DFT results

formula  space group  system  method  result
Pd-Au compound Pd4Au3  Immm, #71  (010) slab, 7.9 Å film  PBEsol  average DOS within approximately ±0.2 eV of the Fermi level 1.261 states/eV per atom
indium gallium arsenide (In2GaAs3)  C222_1, #20  (110) slab, 11.3 Å film  HSE06  calculated minimum direct band gap 1.504 eV
lithium calcium zirconium arsenide (Li2CaZrAs4)  P4mm, #99  magnesium dopant on a lithium site, 12.5% Mg  SCAN  average DOS within approximately ±0.4 eV of the Fermi level 0.231 states/eV per atom
scandium hafnium phosphide (ScHfP2)  I4_1/amd, #141  yttrium dopant on a hafnium site, 1 in 8  r²SCAN+SOC  average DOS within approximately ±0.4 eV of the Fermi level 0.293 states/eV per atom
Mg-Ir-Sn compound MgIr2Sn2  Pmmn, #59  neutral iridium vacancy (8-fold site), 30-atom cell  HISS  average DOS within approximately ±0.4 eV of the Fermi level 0.273 states/eV per atom
Co-Ag-Cu compound CoAg3Cu2  P3m1, #156  -  PBEsol  elastic modulus C13 94.94 GPa; elastic modulus C33 223.5 GPa; elastic modulus C44 38.61 GPa; largest local magnetic moment (spin contribution) 1.711 Bohr magnetons; Hill-averaged Poisson ratio 0.355; longitudinal wave velocity of the polycrystalline aggregate 4.527 km s⁻¹
baddeleyite-type TiO2  P21/c  Cu substituting for Ti, 1 in 8  PBEsol  ΔE_sub 9.88 eV
InAl5P3As3  P3m1, #156  -  PET-OMAD-S (machine-learned potential)  elastic modulus C44 20.51 GPa; Hill-averaged Poisson ratio 0.361